At the r2SCAN meta-GGA level, Mn2Pd9In in P4/mmm shows an E_form of -0.4 eV/atom.